SrAg4Si2 (#65) by r2SCAN → intermediate principal plasma energy normalized to the largest 0.80, solar-weighted absorptance of a planar surface 38 %, light transmittance τv of a layer of thickness 10 nm under daylight illumination 40 %, −ε1/ε2 at 633 nm 0.41, power reflection coefficient at 633 nm 53 %, reflectance difference between polarizations at 633 nm 40 points
Ag2ZnSnTe4 (I-4), temperature: 120 by HSE06 → BTE-predicted c-direction phonon thermal conductivity κph at 120 K in HSE06 5.55 W/mK
KNaMnO2 (#66) by Boltzmann equation in r²SCAN+U → relative contribution of phonon coherences to the lattice thermal conductivity at 300 K (BTE, r2SCAN+U) 29.61 %, mean fractional linewidth ⟨Γ/ω⟩ at T = 300 K from the r2SCAN+U phonon Boltzmann equation 5.18 %
Cu2ZnIn2S5 (#20) by HSE06 → total magnetic moment per atom 0.00 μB per atom
TmCrB4 (#55) by Boltzmann equation in r²SCAN (remark: without scattering by electrons or spins; metallic, and in good metals electrons carry most of the heat; the lattice part leaves out scattering by electrons, so may be too high) → ratio of largest to smallest principal lattice thermal conductivity at 300 K from the phonon Boltzmann equation at the r²SCAN level 1.29, lattice thermal conductivity along the least conductive direction at 300 K (BTE, r2SCAN) 42.40 W/mK, average lattice thermal conductivity at 300 K (r2SCAN) 47.5 W/mK
CaGa12O19 (#186) by r2SCAN → mass density 5.95 g/cm^3, signed distance to the hull of all other phases (positive above) 16 meV/atom, energy of cohesion 4.97 eV atom⁻¹
YZnSn (#194), wavelength: 633, thickness: 10 by r²SCAN+rVV10, for the best-conducting or the mean polarisation (remark: above a zero of ε1 at 0.47 eV that is too damped to count) → first plasmon energy Ep (best-conducting or mean polarisation) 13.79 eV
Ga2Al2Sb2O9 (#55), temperature: 300 by HSE06 → κph at 300 K along the most thermally conductive direction, from the BTE at the HSE06 level 11.47 W/mK, average lattice thermal conductivity without isotope scattering at 300 K from the Boltzmann transport equation using HSE06 9.38 W/mK, proportion of heat-carrying phonon scattering due to 4-phonon interactions at 300 K (Peierls-Boltzmann equation, HSE06 hybrid functional) 4.3 %, phonon mean-free-path at a normalised accumulated thermal conductivity of 0.5 at 300 K (Peierls–Boltzmann equation, HSE06) 108.6 nm, lattice thermal conductivity along the a axis at 300 K from the Boltzmann transport equation with HSE06 7.89 W/mK, lattice thermal conductivity along the b axis at 300 K from the Boltzmann transport equation with HSE06 8.56 W/mK
Tl5Sb10As3S22 (#1) by r²SCAN+rVV10 → average volume per atom 26.0 Å^3/atom
ScHf2N3 (P-3m1) by the Boltzmann equation for a metal (on r²SCAN's electron-phonon coupling, with PBEsol's spin-orbit correction) → electron λ_mfp (300 K, r2SCAN, any SOC correction applied) 6.7 nm, electron-phonon resistivity ρe-ph at T = 300 K 15.10 micro-ohm cm, line resistivity at 8 nm linewidth and 300 K (square cross-section, r2SCAN with any spin-orbit coupling correction) 24.9 micro-ohm cm, electron Drude lifetime τD at T = 300 K from r2SCAN, with spin–orbit correction if any 6.5 fs, ρ_max/ρ_min over directions (r2SCAN, SOC-corrected where applicable) 1.14, ρph(300 K) along the best-conducting direction (r2SCAN, SOC-corrected where applicable) 14.49 micro-ohm cm
Ga4SnSb2Te (#121) by r²SCAN+rVV10 → modulus of rigidity 31 GPa, tensile modulus 76 GPa
ZnSiAsP (#24) by HSE06 → computed direct gap Eg^dir 1.84 eV, computed Eg^SOC 1.75 eV